At the r²SCAN level, a neutral Mo vacancy in MoAlGe (P3212) (Mo-rich) shows a ΔEf of 2.0 eV. At the r²SCAN level, a (201) slab of Hf3ScN4 (C2/m) shows a work function of 2.9 eV. At the r²SCAN level, a (211) slab of Tl2Pd (I4/mcm) shows a γ_surf of 0.5 J/m2. At the HSE level, lanthanum orthoantimonate (P21/c) shows a theoretical minimum direct band gap of 4.97 eV.